CaPd2P2 [I4/mmm], single-crystalline, (111) top surface, in-plane current with I ⟂ [1-10], specularity parameter p = 0 at all surfaces
functional: r²SCAN + a Boltzmann size-effect model
remark: not checked against measurements; its bulk resistivity comes from a calculation that missed its lab check
film resistivity ρ at t = 5 nm, T = 295 K: 20.3 micro-ohm cm
film resistivity ρ at t = 10 nm, T = 295 K: 16.8 micro-ohm cm
film resistivity ρ at t = 20 nm, T = 295 K: 15.0 micro-ohm cm

CsCl-type ScAl, (111) surface orientation, [10-1] transport direction, no grain boundaries, purely diffuse surface scattering
functional: r²SCAN + a Boltzmann size-effect model
remark: not checked against measurements; its bulk resistivity comes from a calculation that missed its lab check
film resistivity ρ at t = 5 nm, T = 295 K: 31.1 micro-ohm cm
film resistivity ρ at t = 10 nm, T = 295 K: 23.2 micro-ohm cm
film resistivity ρ at t = 20 nm, T = 295 K: 18.8 micro-ohm cm

YIr2Si2 [I4/mmm], (111) top surface, current along [1-10], single crystal with fully diffuse surfaces
functional: r²SCAN + a Boltzmann size-effect model
remark: not checked against measurements; its bulk resistivity comes from a calculation that missed its lab check
film resistivity ρ at t = 5 nm, T = 295 K: 42.7 micro-ohm cm
film resistivity ρ at t = 10 nm, T = 295 K: 33.8 micro-ohm cm
film resistivity ρ at t = 20 nm, T = 295 K: 29.1 micro-ohm cm

bct In, single-crystalline, (111) top surface, in-plane current with I ⟂ [1-10], specularity parameter p = 0 at all surfaces
functional: r²SCAN + a Boltzmann size-effect model
film resistivity ρ at t = 5 nm, T = 295 K: 17.2 micro-ohm cm
film resistivity ρ at t = 10 nm, T = 295 K: 13.5 micro-ohm cm
film resistivity ρ at t = 20 nm, T = 295 K: 11.7 micro-ohm cm

CrB-type NbB [Cmcm], (011) top surface, current along [100], single crystal with fully diffuse surfaces
functional: r²SCAN + a Boltzmann size-effect model
remark: not checked against measurements; its bulk resistivity comes from a calculation that missed its lab check
film resistivity ρ at t = 5 nm, T = 295 K: 35.4 micro-ohm cm
film resistivity ρ at t = 10 nm, T = 295 K: 24.6 micro-ohm cm
film resistivity ρ at t = 20 nm, T = 295 K: 18.6 micro-ohm cm

gamma-TiCu [P4/nmm], averaged over orientations, single crystal with fully diffuse surfaces
functional: RPBE + a Boltzmann size-effect model
remark: not checked against measurements; its bulk resistivity comes from a calculation that missed its lab check
film resistivity ρ at t = 5 nm, T = 295 K: 30.8 micro-ohm cm
film resistivity ρ at t = 10 nm, T = 295 K: 25.0 micro-ohm cm
film resistivity ρ at t = 20 nm, T = 295 K: 22.1 micro-ohm cm
film resistivity ρ at t = 50 nm, T = 295 K: 20.4 micro-ohm cm

rock-salt HfN [Fm-3m], (001) top surface, current in that plane and perpendicular to [110], single crystal with fully diffuse surfaces
functional: r²SCAN + a Boltzmann size-effect model
remark: not checked against measurements; its bulk resistivity comes from a calculation that missed its lab check
film resistivity ρ at t = 5 nm, T = 295 K: 20.3 micro-ohm cm
film resistivity ρ at t = 10 nm, T = 295 K: 17.8 micro-ohm cm
film resistivity ρ at t = 20 nm, T = 295 K: 16.5 micro-ohm cm

ScNi2Si2 [I4/mmm], (001) top surface, current in that plane and perpendicular to [100], single crystal with fully diffuse surfaces
functional: r²SCAN + a Boltzmann size-effect model
remark: not checked against measurements; its bulk resistivity comes from a calculation that missed its lab check
film resistivity ρ at t = 5 nm, T = 295 K: 32.6 micro-ohm cm
film resistivity ρ at t = 10 nm, T = 295 K: 27.0 micro-ohm cm
film resistivity ρ at t = 20 nm, T = 295 K: 23.9 micro-ohm cm

θ-TaN [P-6m2], single-crystalline, (0001) top surface, in-plane current with I ⟂ [11-20], specularity parameter p = 0 at all surfaces
functional: r²SCAN + a Boltzmann size-effect model
remark: not checked against measurements; its bulk resistivity comes from a calculation that missed its lab check
film resistivity ρ at t = 5 nm, T = 295 K: 152 micro-ohm cm
film resistivity ρ at t = 10 nm, T = 295 K: 99.7 micro-ohm cm
film resistivity ρ at t = 20 nm, T = 295 K: 68.4 micro-ohm cm

C54-TiSi2, (101) top surface, current along [10-1], single crystal, fully diffuse surfaces, axes chosen so that a < b < c
functional: r²SCAN + a Boltzmann size-effect model
remark: not checked against measurements; its bulk resistivity comes from a calculation that missed its lab check
film resistivity ρ at t = 5 nm, T = 295 K: 23.9 micro-ohm cm
film resistivity ρ at t = 10 nm, T = 295 K: 17.9 micro-ohm cm
film resistivity ρ at t = 20 nm, T = 295 K: 14.6 micro-ohm cm

B2 PdCu, (111) surface orientation, [10-1] transport direction, no grain boundaries, purely diffuse surface scattering
functional: r²SCAN + a Boltzmann size-effect model
remark: not checked against measurements; its bulk resistivity comes from a calculation that missed its lab check
film resistivity ρ at t = 5 nm, T = 295 K: 13.6 micro-ohm cm
film resistivity ρ at t = 10 nm, T = 295 K: 8.87 micro-ohm cm
film resistivity ρ at t = 20 nm, T = 295 K: 6.29 micro-ohm cm

AuCu3-type YIn3, (111) surface orientation, [10-1] transport direction, no grain boundaries, purely diffuse surface scattering
functional: r²SCAN + a Boltzmann size-effect model
remark: not checked against measurements; its bulk resistivity comes from a calculation that missed its lab check
film resistivity ρ at t = 5 nm, T = 295 K: 22.5 micro-ohm cm
film resistivity ρ at t = 10 nm, T = 295 K: 18.2 micro-ohm cm
film resistivity ρ at t = 20 nm, T = 295 K: 15.7 micro-ohm cm